DFT results

A neutral P-on-Te antisite (site 2 of 2) in Y4SnPTe2 [P2/m] (32-atom cell) was studied in HSE06, where its DOS near EF (about ±0.4 eV) equals 0.235 states/eV per atom.
Within HISS, the neutral point defect Vac_Bi (8-fold site) in monoclinic SrMnBi2 [C2, no. 5] (32-atom cell) (remark: doubtful) is found to have a calculated largest energy gap near the Fermi level of 0.474 eV, a calculated energy gap between occupied and unoccupied states of 0.474 eV and a net μ_spin per cell of 1 μ_B.
Within r²SCAN, the tetragonal ordered Sc0.5Al0.5N (110) surface [P4/nmm, no. 129] (10.8 Å film) is found to have an EA of 2.6 eV.
The neutral point defect S_Se in rhombohedral ordered SnS0.5Se0.5 [R3m, no. 160] (28-atom cell) was studied in HSE03, where its calculated largest energy gap near the Fermi level equals 0.510 eV and its calculated energy gap between occupied and unoccupied states equals 0.510 eV.
the orthorhombic RbAgO2 (100) surface [Cmcm, no. 63] (4.6 Å film) was studied in PBEsol, where its calculated lowest direct bandgap equals 1.450 eV.
An isolated sheet of monoclinic HfTeSe4 [C2/m, no. 12] (2 layers) was studied in optB88-vdW, where its me* equals 0.14 m_0.
the tetragonal Ca4Al2N (110) surface [I4_1/amd, no. 141] (6.8 Å film) was studied in LDA, where its DOS near EF (about ±0.2 eV) equals 0.619 states/eV per atom.
Within AM05, the rhombohedral ordered Cd0.8Zn0.2Se0.4Te0.6 (11-20) surface [R3m, no. 160] (6.6 Å film) (remark: doubtful: it includes the strain energy of another functional's geometry) is found to have a specific surface energy of 0.3 J/m^2.
the Ti2ZnN MAX phase (10-10) surface (7.8 Å film) was studied in r²SCAN, where its avg. NN distance rNN equals 2.168 angstrom, its extent of the slab's atomic coordinates along the surface normal equals 6.410 angstrom and its shortest interatomic distance equals 2.029 angstrom.
CrAsTe [Pca21] was studied in r²SCAN, where its V/N equals 22 Å³ per atom.
Within HSE06, the hexagonal Pd2Sn3 (0001) surface [P6_3/mmc, no. 194] (19.5 Å film) is found to have a DOS near EF (about ±0.2 eV) of 0.366 states/eV per atom.
monoclinic ordered CdGeP1.5As0.5 [C2, no. 5] was studied in M11-L, where its me* equals 0.08 m_0.
In experiments on MnO (Fm-3m), the ordered moment is 5 μB (for Mn, neutron diffraction). hexagonal MnO [P-62m, no. 189] was studied in LDA, where its DOS near EF (about ±0.4 eV) equals 1.046 states/eV per atom and its maximum local spin moment equals 3.933 μ_B.
Within MACE-MPA-0 (machine-learned potential), InGaS2 [I4/mcm] is found to have a formation energy from the elements of -0.5 eV/atom.
Within r2SCAN+rVV10, tetragonal LaYMo2O8 [I-4m2, no. 119] (remark: doubtful: the cell and its end members may not have kept one structure) is found to have a formation energy referenced to the I41/amd phases of LaMoO4 and YMoO4 of 15.28 meV/atom.
Within HSE06, the (010) surface of LaBiO3 [P21/c] (12.7 Å film) (remark: doubtful: the cells may differ in a second way, such as a distortion that only some of them made, so their differences needn't come from the stated change) is found to have an EA of 1.9 eV.
the orthorhombic FePd3Cu (010) surface [Cmcm, no. 63] (8.9 Å film) was studied in r2SCAN+rVV10, where its work function equals 4.9 eV.
Within r²SCAN, the point defect Ti_La in rhombohedral NaLa2FeO6 [R-3, no. 148] (1 in 6) (remark: doubtful: the result may have an error that comes from the set-up or the analysis) is found to have an average of the 9 shortest interatomic distances from the doping site of 2.383 angstrom.
Within PBEsol, the monoclinic W5Mo (100) surface [C2/m, no. 12] (18.9 Å film) (remark: doubtful: this method may have relaxed the cell to another structure than the given one) is found to have a specific surface energy of 4.3 J/m^2.
Within HSE06, the tetragonal RhPdZnAl (110) surface [P4mm, no. 99] (8.5 Å film) (remark: doubtful: it includes the strain energy of another functional's geometry) is found to have a specific surface energy of 1.6 J/m^2.
Within PBEsol, the ilmenite NiTiO3 (11-20) surface [R-3, no. 148] (5.0 Å film) (remark: not the ground state) is found to have a specific surface energy of 1.4 J/m^2.
Within HSE06, the monoclinic Hg3ZrSe2Br6 (001) surface [P2_1/c, no. 14] (13.5 Å film) is found to have an EA of 4.1 eV.
MgTiPd2 [Cmmm] was studied in PBEsol+DMFT, where its calculated VBM–CBM gap equals 0.0 eV.
Within LDA, double perovskite Ca2AlTaO6 is found to have a calculated largest energy gap near the Fermi level of 4.197 eV and a calculated energy gap between occupied and unoccupied states of 4.197 eV.